{"formula": "Sc2SiSe", "sg": "Cmcm", "xc": "r²SCAN", "√⟨v_F²⟩ [10⁵ m/s]": 3.86, "Drude plasma frequency for E ∥ a [eV]": 2.91, "ω_p,b [eV]": 2.09, "plasma energy along the c direction [eV]": 3.75}
{"formula": "Sc₃TlN", "sg": "Pm3̄m, cubic", "xc": "r²SCAN", "√⟨v_F²⟩ [10⁵ m/s]": 3.54}
{"formula": "A15 Nb₃Sb", "xc": "r²SCAN", "√⟨v_F²⟩ [10⁵ m/s]": 3.49, "Drude plasma frequency for E ∥ a [eV]": 2.37, "ω_p,b [eV]": 2.37, "plasma energy along the c direction [eV]": 2.37}
{"formula": "Rh3Pb2S2", "sg": "R-3m", "xc": "r²SCAN", "√⟨v_F²⟩ [10⁵ m/s]": 3.33, "Drude plasma frequency for E ∥ a [eV]": 2.80, "ω_p,b [eV]": 2.80, "plasma energy along the c direction [eV]": 2.55}